Calculated properties

According to scalar-relativistic r2SCAN, the isolated neutral Co–Sn diatomic system (lowest state found, a positive value means Sn is the positive end of the dipole) has a dipole moment (0.3 Å apart) of 1.79 D, a dipole moment (0.35 Å apart) of 0.84 D, a dipole moment (0.4 Å apart) of 1.77 D, a dipole moment (0.45 Å apart) of 2.11 D, a dipole moment (0.5 Å apart) of -1.05 D and a dipole moment (0.6 Å apart) of 0.29 D. At the RPBE//r2SCAN+rVV10 level, the removal of one surface atom as TiBr4(g) on initially bare anatase TiO2(101), after replacing 2.6 O per nm² by 2 Br each (1.16 nm² cell) (remark: not checked against measurements; an upper bound) shows a removal energy (at the easiest site found, with any ligands taken from the surface) of 2.36 eV. According to DFT-HSE06, Ga on Zn's site next to N on O's site in InGaZnO4 (space group P2/m) (Ga and Zn ordered in rows, charge +1, spin 1/2, on the O site with 2 Ga and 2 Zn at a mean 2.03 Å, about Cs symmetry, nucleus: O with 2 Ga at 1.91 Å and 1 Zn at 2.02 Å, 2.88 Å from the atom with the most spin) has a principal ¹⁷O hyperfine value (smallest in size) of -6.16 MHz, a principal ¹⁷O hyperfine value (middle in size) of -6.30 MHz, a principal ¹⁷O hyperfine value (largest in size) of -17.4 MHz and a core-polarization part of the isotropic ¹⁷O hyperfine coupling of 2.71 MHz. At the DFT-r2SCAN level, Zr2SbP (space group P6_3/mmc, No. 194) shows a lattice constant a of 3.845 Å and a lattice constant c of 13.316 Å.